First-principles data

With RPBE//r2SCAN+rVV10, we obtain for the etch step (*C)3Si• + SF4(g) → (*C)3SiF + SF3(g) (the dangling bond taking F from SF4) on H-terminated 4H-SiC(0001) (one H per surface Si atom) (0.98 nm² cell) (remark: not checked against measurements; a structure isn't fully relaxed; on the hexagonally stacked one of this polytype's two terraces) a reaction energy (from the separated reactants to the separated products) of -2.41 eV and a desorption energy of the gaseous product of -0.09 eV.
Calculations on the reaction SiH2Cl2* → SiHCl2* + H* on Si-terminated Mo3Si(110) precovered with 17.7 Mo per nm² (1.35 nm² cell) with r2SCAN+rVV10//rev-vdW-DF2 (remark: not checked against measurements; an adsorbed state may be short-lived; it may split as it lands) yield a reaction energy (each species adsorbed separately) of -2.66 eV.
Calculations on the etch step H(g) → H (on its neighbour Si), with the surface's Ge-Si parted (the first reaction of H• near the Ge-Si back bond of (*Si)2(*SiF)GeF) on Si0.5Ge0.5(100)-(2×1), with one F on each dimer atom (near the site: one Si atom starts bonded to Si at 2.35, Ge at 2.39, Ge at 2.40, Ge at 2.40 Å, 1.22 nm² cell) with HSE06-D3(BJ)//r2SCAN+rVV10 with a ωB97M-V cluster correction (remark: not checked against measurements; one random arrangement of the alloy) yield a reaction energy (from the separated reactants to the product) of -1.17 eV.
With r2SCAN+rVV10, we obtain for the reaction O-SiH2(NEt2)* + OH → O-SiH2(OH)* + NEt2 (ligand's substitution by a radical; following O-H* + SiH2(NEt2)2 → O-SiH2(NEt2)* + HNEt2; the grafted Si is bonded to one O of the surface) on hydroxylated α-cristobalite SiO2(101) with 4.9 single silanols per nm² (1.63 nm² cell) (remark: not checked against measurements) a reaction energy (from the separated reactants to the separated products) of -1.32 eV, a reaction energy (from the separated reactants to the separated products, at the best site found) of -1.62 eV, a reaction energy (from the separated reactants to the adsorbed products, before desorption) of -2.10 eV and a desorption energy of the gaseous product of 0.78 eV.
Calculations on the surface reaction AlCl2I* → AlClI* + Cl* over η2-CuAl(001) (Al/Cu termination, b < c < a setting) with RPBE//rev-vdW-DF2 (remark: this method puts whole depositions too far uphill) yield a reaction energy (each species adsorbed separately) of 0.13 eV.
Calculations on the reaction Al(N(CH3)2)Cl* → Al(N(CH3)2)* + Cl* on Al/Cu-terminated θ-CuAl2(101) with r2SCAN+rVV10//rev-vdW-DF2 (remark: this method puts whole depositions too far uphill) yield a reaction energy (each species adsorbed separately) of 0.12 eV.
With rev-vdW-DF2 on r2SCAN+rVV10 geometries, we obtain for the reaction Si-O + HBr → Si-Br + H-O of one molecule with one Si-O bond in Si36F8O68 model of FSG (SiOF) containing 7 atom % F (at one 1.62 Å bond picked as typical, with the attacked Si bonded to 4 O, and the leaving O to 2 Si at an angle of 142° to the bond) (remark: the same calculation in r2SCAN+rVV10 missed its lab check on reaction energies; the glass is a bond-switching model) a reaction energy (from the free gas and the empty glass, negative if favourable) of 1.18 eV.
Calculations on the step Ti(CH3)Cl3* + SiH3* → Ti(CH3)Cl2* + SiH3Cl* on the Si/Ti-terminated (131) facet of C54-TiSi2 (axes a < b < c) with RPBE//rev-vdW-DF2 (remark: this method puts whole depositions too far uphill) yield a reaction energy (each species adsorbed separately) of 0.00 eV.
With r2SCAN+rVV10, we obtain for the etch step (*C)2(*CH)CH + Cl2(g) → (*C)2CHCl + *CHCl (Cl2 breaking the C-C dimer bond) on diamond(100)-(2×1) surface whose dimer atoms each carry one H (1.01 nm² cell) (remark: not checked against measurements) a reaction energy (from the separated reactants to the product) of 1.75 eV and a reaction energy (from the separated reactants to the product, at the best site found) of 1.02 eV.
With optB88-vdW//rev-vdW-DF2, we obtain for the surface reaction Al(iPr-amd)(C2H5)(a) → Al(C2H5)(a) + iPr-amd(a) on a slab of Al-terminated Ni2Al3(10-11) (iPr-amd: N,N'-diisopropylacetamidinate) (remark: this method puts whole depositions too far uphill) a reaction energy (each species adsorbed separately) of -0.02 eV.
Calculations on CH_ad → Cad + H_ad on the (100) surface of Rh with rev-vdW-DF2 (remark: not checked against measurements) yield a reaction energy (each species adsorbed separately) of -0.20 eV.
Calculations on the reaction Si-Si + CH3OH → Si-OCH3 + H-Si of one molecule with one Si-Si bond in a-SiC:H (42 at.% H, Si40C44H60) (at one 2.4 Å bond picked for a low transition state and for a low product, with the attacked Si bonded to 3 C and 1 Si, and the leaving Si to 3 C and 1 Si at angles of 96°, 101° and 118° to the bond) with r2SCAN on r2SCAN+rVV10 geometries (remark: the same calculation in r2SCAN+rVV10 missed its lab check on reaction energies; the glass is a bond-switching model) yield a reaction energy (from the free gas and the empty glass, negative if favourable) of -0.01 eV.